DFT results

A (100)-oriented surface of MgHg2Te3 (space group I-4m2, No. 119) (slab thickness = 6.9 Å) was studied in DFT-r2SCAN, where its mean nearest-neighbour distance equals 2.781 Å, its film thickness (nucleus to nucleus) equals 5.115 Å and its smallest interatomic separation equals 2.735 Å.

Within PW91, YMn6Sn3SiGe2 (space group P-6m2, No. 187) (remark: doubtful: it includes the strain energy of another functional's geometry) is found to have a ΔE_mix vs. P6/mmm YMn6Sn4Ge2 and P6/mmm YMn6Si4Ge2 of 34.83 meV per atom.

Within DFT-PBE, a slab model of the (001) surface of Ta2WSi6 (approximately 13 Å in thickness, {0001}-oriented in the parent hexagonal frame, niobium in place of the outermost tantalum) is found to have a mean nearest-neighbour distance of 2.554 Å, a vertical distance between the top and bottom atoms of 10.99 Å and a distance from a substituent to the closest unsubstituted atom of the slab of 2.528 Å.

A neutral Cl-site vacancy (V_Cl) in HfNCl (space group Pmmn, No. 59) (24-atom simulation cell, with respect to the elemental phases) was studied in PBE+D3(BJ), where its formation enthalpy equals 4.53 eV.

The (110) surface of HfTi2N3 (space group I4/mmm) (6.5 Å film) was studied in DFT-PBEsol, where its electron work function equals 2.63 eV.

TiVO4 (space group I-4m2) was studied in PET-OMat-S (machine-learned potential), where its lowest optical phonon frequency at Γ (imaginary shown as negative) equals 88.59 cm^-1.

Within r2SCAN+D3(BJ), a two-dimensional crystal of Cu2SO4 (space group Fddd, No. 70) (2L) is found to have a hole effective mass mh* harmonically averaged over directions of 2.196 m₀.

Within DFT (LDA), the (110) surface of zinc-blende AlAs (space group F-43m) (10.1 Å film) is found to have a surface energy of 0.91 J m-2.

Within HSE06@PBE, a two-dimensional crystal of 4H-SnS2 (space group P6_3mc, No. 186) (2L) is found to have an electron affinity χ of 5.04 eV. When SnS2 (P-3m1) is measured, the electron affinity is 4.2 eV.

The (11-20) surface of PbSb2O6 (space group P-31m) (8.1 Å film) was studied in DFT-HSE06, where its calculated Eg (direct) equals 3.487 eV.

Y2InAlO6 (space group R3, No. 146) was studied in SevenNet-0 (machine-learned potential), where its Debye characteristic temperature from elastic data equals 477.7 K.

Within DFT (LDA), a (100)-oriented surface of SrPdZnSi2 (space group I-4m2, No. 119) (slab thickness = 8.5 Å) is found to have a near-Fermi-level density of states (DOS, window half-width ≈ 0.2 eV) of 0.421 states/eV per atom.

Within DFT-PBE, the (100) surface of ZnSiO3 (space group C2/m) (17.8 Å film) is found to have a calculated bandgap of 1.32 eV.

Ge substituting for Al in GaAlB4N6 (space group P3m1) (1 in 4) was studied in DFT-PBE, where its total spin moment ms of the cell equals 1 μ_B and its maximum local spin moment equals 0.289 μ_B.

Within DFT-PBEsol, LaIrSi3 (space group I4mm, No. 107) is found to have a near-Fermi-level density of states (DOS, window half-width ≈ 0.4 eV) of 0.314 states/eV per atom.

Ni substituting for Cu in gamma-CuBr (space group F-43m) (1 in 16) was studied in optB88-vdW, where its calculated largest Eg near the Fermi energy equals 0.402 eV and its calculated electronic gap between occupied and empty levels equals 0.000 eV. In the lab, undoped CuBr (zinc blende, F-43m) shows a band gap of 2.91 eV (300 K).